DFT results

Q: What does rev-vdW-DF2 give for a heterostructure of monolayer SnS2 on polar monolayer CuBiP2S6 (√3×√3 on 1×1 cells, rotated by 30°, the polar layer strained to fit, the polar layer's dipole towards SnS2, which lies on its side with the Cu) (remark: not checked against measurements)?
A: The valence band maximum relative to the vacuum above is -6.187 eV and the conduction band minimum relative to the vacuum above is -5.435 eV.

Q: What does r²SCAN+rVV10 give for a bilayer of α-In2Se3-type Al2Se3 (fourfold side down) in AbBcA BaAcB stacking (sites lettered from the bottom, anions in capitals) (remark: not checked against measurements; rough, as the gap is nearly or fully closed)?
A: The valence band maximum relative to the vacuum above (at 0.24 of the way from Γ to M) is -6.855 eV, the share of the valence band maximum on layer 1 from the bottom is 0.00 %, the share of the valence band maximum on layer 2 from the bottom is 100 %, the conduction band minimum relative to the vacuum above (at M) is -6.714 eV, the share of the conduction band minimum on layer 1 from the bottom is 99 % and the share of the conduction band minimum on layer 2 from the bottom is 1 %.

Q: What does DFT (r2SCAN) give for an SnS-type monolayer of GeTe (relaxed from a polar start) (remark: not checked against measurements; another form is lower than the polar one)?
A: The valence band maximum relative to the vacuum above is -4.341 eV and the conduction band minimum relative to the vacuum above is -3.304 eV.

Q: What does optB86b-vdW give for a heterostructure of monolayer PtSe2 on polar monolayer CuGaP2Se6 (√3×√3 on 1×1 cells, rotated by 30°, the polar layer strained to fit, the polar layer's dipole away from PtSe2, which lies on its side without the Cu) (remark: not checked against measurements)?
A: The valence band maximum relative to the vacuum above is -5.737 eV and the conduction band minimum relative to the vacuum above is -5.229 eV.

Task: estimate the r²SCAN+rVV10 result for a two-layer stack of CdI2-type ZnBr2 atop HfSe2 in antiparallel AbC BaC order (sites lettered from the bottom, anions in capitals, strained to a common lattice) (remark: not checked against measurements).
Answer: valence band maximum relative to the vacuum above (at Γ) -5.820 eV, share of the valence band maximum on layer 1 from the bottom 100 %, share of the valence band maximum on layer 2 from the bottom 0.00 %, conduction band minimum relative to the vacuum above (at M) -4.928 eV, share of the conduction band minimum on layer 1 from the bottom 99 % and share of the conduction band minimum on layer 2 from the bottom 1 %

Task: estimate the DFT-LDA result for an α-In2Se3-type monolayer of GaInSe3 (Se-Ga-Se-In-Se from the bottom) (relaxed from a polar start, fourfold metal below and sixfold above) (remark: not checked against measurements).
Answer: valence band maximum relative to the vacuum above -6.291 eV and conduction band minimum relative to the vacuum above -5.910 eV

Q: What does r²SCAN+rVV10 give for a bilayer of WSiGeN4 (N-Ge-N-W-N-Si-N from the bottom) on WSi2N4 in AbBcBbA BcCaCcB stacking (sites lettered from the bottom, anions in capitals, strained to a common lattice) (remark: not checked against measurements)?
A: The valence band maximum relative to the vacuum above (at Γ) is -4.444 eV, the share of the valence band maximum on layer 1 from the bottom is 99 %, the share of the valence band maximum on layer 2 from the bottom is 1 %, the conduction band minimum relative to the vacuum above (at K) is -3.102 eV, the share of the conduction band minimum on layer 1 from the bottom is 0.00 % and the share of the conduction band minimum on layer 2 from the bottom is 100 %.

Task: estimate the r²SCAN+rVV10 result for an α-In2Se3-type monolayer of Ga2SSe2 (S-Ga-Se-Ga-Se from the bottom) (relaxed from a polar start, fourfold metal below and sixfold above) (remark: not checked against measurements).
Answer: valence band maximum relative to the vacuum above (at 0.28 of the way from Γ to M) -6.225 eV and conduction band minimum relative to the vacuum above (at Γ) -5.109 eV

Task: estimate the rev-vdW-DF2 result for a parallel bilayer of CdI2-type ZnBr2 on PtSe2 in AbC BcA stacking (sites lettered from the bottom, anions in capitals, strained to a common lattice) (remark: not checked against measurements).
Answer: valence band maximum relative to the vacuum above -5.730 eV and conduction band minimum relative to the vacuum above -4.387 eV

Task: estimate the rev-vdW-DF2 result for the parallel AbC AbbA stacking of a GaSe-prototype AlSe layer on a SnS2 layer (sites lettered from the bottom, anions in capitals, strained to a common lattice) (remark: not checked against measurements).
Answer: valence band maximum relative to the vacuum above -5.995 eV and conduction band minimum relative to the vacuum above -5.352 eV

Q: What does HSE06 on r²SCAN+rVV10 geometries give for a parallel bilayer of GaSe-type AlSe on GaSe in AbbA BccB stacking (sites lettered from the bottom, anions in capitals, strained to a common lattice) (remark: not checked against measurements)?
A: The valence band maximum relative to the vacuum above (at 0.18 of the way from Γ to K) is -6.032 eV, the share of the valence band maximum on layer 1 from the bottom is 60 %, the share of the valence band maximum on layer 2 from the bottom is 40 %, the conduction band minimum relative to the vacuum above (at M) is -3.729 eV, the share of the conduction band minimum on layer 1 from the bottom is 10 % and the share of the conduction band minimum on layer 2 from the bottom is 90 %.

Task: estimate the rev-vdW-DF2 with spin-orbit coupling result for a bilayer of PtSSe (Se-Pt-S from the bottom) on PtSSe (S-Pt-Se from the bottom) in AbC BcA stacking (sites lettered from the bottom, anions in capitals) (remark: not checked against measurements).
Answer: valence band maximum relative to the vacuum above (at 0.25 of the way from Γ to K) -6.243 eV, share of the valence band maximum on layer 1 from the bottom 50 %, share of the valence band maximum on layer 2 from the bottom 50 %, conduction band minimum relative to the vacuum above (at 0.79 of the way from Γ to K) -5.257 eV, share of the conduction band minimum on layer 1 from the bottom 50 % and share of the conduction band minimum on layer 2 from the bottom 50 %

Task: estimate the r²SCAN+rVV10 result for a bilayer of GaSe-type GaInS2 (S-In-Ga-S from the bottom) on SnSe2 in AbC BccB stacking (sites lettered from the bottom, anions in capitals, strained to a common lattice) (remark: not checked against measurements).
Answer: valence band maximum relative to the vacuum above (at 0.24 of the way from Γ to M) -5.868 eV, share of the valence band maximum on layer 1 from the bottom 100 %, share of the valence band maximum on layer 2 from the bottom 0.00 %, conduction band minimum relative to the vacuum above (at M) -4.857 eV, share of the conduction band minimum on layer 1 from the bottom 98 % and share of the conduction band minimum on layer 2 from the bottom 2 %

Task: estimate the rev-vdW-DF2 result for a bilayer of GaSe-type Ga2SSe (S-Ga-Ga-Se from the bottom) on H-MoTe2 in AbA CbbC stacking (sites lettered from the bottom, anions in capitals, strained to a common lattice) (remark: not checked against measurements).
Answer: valence band maximum relative to the vacuum above -4.941 eV and conduction band minimum relative to the vacuum above -3.982 eV

Q: What does HSE06 on r²SCAN+rVV10 geometries give for monolayer AgAlP2Se6 with a CuInP2S6-type structure (relaxed from a polar start, dipole pointing up) (remark: not checked against measurements; it has no polar well)?
A: The valence band maximum relative to the vacuum above (at M) is -6.087 eV and the conduction band minimum relative to the vacuum above (at Γ) is -3.624 eV.

Q: What does HSE06 on r²SCAN+rVV10 geometries give for untwisted (0°) bilayer MgCl2 in the AbC BcA registry (sites lettered from the bottom, anions in capitals) (remark: not checked against measurements)?
A: The valence band maximum relative to the vacuum above (at 0.21 of the way from Γ to K) is -9.144 eV, the share of the valence band maximum on layer 1 from the bottom is 50 % and the share of the valence band maximum on layer 2 from the bottom is 50 %.

Q: What does optB86b-vdW give for the PtSe2(1L)/In2Te3(1L) stack (polar In2Te3, α-In2Se3 prototype) (2×2 on √3×√3 cells, rotated by 30°, the polar layer strained to fit, the polar layer's dipole towards PtSe2, which lies on its fourfold side) (remark: not checked against measurements)?
A: The valence band maximum relative to the vacuum above is -4.855 eV and the conduction band minimum relative to the vacuum above is -4.512 eV.

Task: estimate the optB86b-vdW result for a 0°-aligned MgBr2-on-SnSe2 heterobilayer in the AbC AbC registry (sites lettered from the bottom, anions in capitals, strained to a common lattice) (remark: not checked against measurements).
Answer: valence band maximum relative to the vacuum above -5.960 eV and conduction band minimum relative to the vacuum above -5.231 eV

Q: What does optB86b-vdW give for bilayer CaCl2 with CdI2-type layers in parallel AbC BcA registry (sites lettered from the bottom, anions in capitals) (remark: not checked against measurements)?
A: The valence band maximum relative to the vacuum above is -8.145 eV and the conduction band minimum relative to the vacuum above is -2.675 eV.

Task: estimate the rev-vdW-DF2 result for a PtSSe (S-Pt-Se from the bottom) on PtS2 bilayer with both layers on AbC sites (sites lettered from the bottom, anions in capitals, strained to a common lattice) (remark: not checked against measurements).
Answer: valence band maximum relative to the vacuum above -5.031 eV and conduction band minimum relative to the vacuum above -4.445 eV

Q: What does optB86b-vdW give for a bilayer of GaSe-type Ga2SSe (Se-Ga-Ga-S from the bottom) on PtSe2 in AbC BccB stacking (sites lettered from the bottom, anions in capitals, strained to a common lattice) (remark: not checked against measurements)?
A: The valence band maximum relative to the vacuum above is -5.772 eV and the conduction band minimum relative to the vacuum above is -4.581 eV.

Q: What does DFT-LDA give for AlSe/ZrS2 bilayer with AlSe in the GaSe structure on top, parallel, AbC BccB stacking (sites lettered from the bottom, anions in capitals, strained to a common lattice) (remark: not checked against measurements)?
A: The valence band maximum relative to the vacuum above is -6.029 eV and the conduction band minimum relative to the vacuum above is -5.387 eV.